Calculated properties

Compound, Symmetry, Method, Remark, Energy of mixing from HgPb2Cl4 and HgPb2I4 in the C2/m structure [meV/atom]
monoclinic HgPb₂I₂Cl₂, #8, GGA-PBEsol, doubtful: the cell and its end members may not have kept one structure, 0.938
monoclinic HgPb₂ICl₃, #8, GGA-PBEsol, doubtful: the cell and its end members may not have kept one structure, 2.957